First-principles data

Q: What does DFT (r2SCAN) give for the V_N–B complex in Ti2CN in I4_1/amd (6 Ti adjacent to B, one C atom relocated from its regular position to one of the N sites)?
A: The vibrational energy ħω of B in the fixed host (lowest of three modes) is 81 meV, the vibrational energy ħω of B in the fixed host (middle of three modes) is 83 meV and the vibrational energy ħω of B in the fixed host (highest of three modes) is 83 meV.

Task: estimate the DFT (r2SCAN) result for the V_Al–B complex in V2AlC in P6_3/mmc (B coordinated by 6 V and 6 Al).
Answer: vibrational energy ħω of B in the fixed host (lowest of three modes) 12 meV, vibrational energy ħω of B in the fixed host (middle of three modes) 12 meV and vibrational energy ħω of B in the fixed host (highest of three modes) 33 meV